DFT results

mBJ gives YLuAl2O6 in P-3m1 ((10-10) biaxial strain, ε = +1.6%) an effective mass of electrons of 0.46 m₀.

PET-MAD-S 1.6 (machine-learned potential) gives BaCaF4 in P4/mmm an E_f of -4.2 eV per atom.

PBEsol predicts that InGaN2 in Cm has a shortest Ga–neighbor distance in the first coordination shell of 1.923 angstrom and a longest Ga bond length in the first coordination shell of 2.008 angstrom.

PET-OMat-S (machine-learned potential) predicts that Na2ScBiSb in P4/nmm ((001) biaxial strain, ε = +0.8%) has a volume of 32 Å³/atom.

MACE-MPA-0 (machine-learned potential) predicts that TiZrGe in Cmcm has a bulk modulus B0 of 117 GPa.

MACE-MPA-0 (machine-learned potential) gives Cr4GaAlB4 in Cmmm a Hill shear modulus of 144.9 GPa and an isotropic Young's modulus in the Voigt–Reuss–Hill (VRH) scheme of 356.8 GPa.

PBE gives Mg6ZnS7 in R-3m (uniaxial strain ∥ [0001]: -0.75%) an average lateral strain of 0.163 %.

LAK gives InBP2 in R3m (remark: doubtful: it includes the strain energy of another functional's geometry) an E_f of 0.1 eV per atom.

PBE gives TiTa8AlC6 in P-6m2 an average DOS within approximately ±0.4 eV of the Fermi level of 0.459 states/eV per atom, a spin polarization near the Fermi level of 3.89 % and a largest atomic spin magnetic moment of 0.299 μ_B.

PBEsol predicts that GeO2 (germanium oxide) in C2221 has an effective mass of electrons of 0.48 m₀.

PBEsol predicts that Hf2Zr2C3N in R-3m ((0001) biaxial strain, ε = -1%) has an average DOS within approximately ±0.2 eV of the Fermi level of 0.164 states/eV per atom, an energy difference ΔE with respect to the unstrained lattice of 4.464 meV per atom and a mean in-plane stress σ∥ (positive = tensile) of -5.710 GPa.

PBEsol gives Cu3TeS3Cl in R3m (+3% [1-100]/[11-20] shear strain) a mean nearest-neighbour distance of 2.291 angstrom, a shortest Cl–neighbor distance in the first coordination shell of 2.422 angstrom and a longest Cl bond length in the first coordination shell of 2.431 angstrom.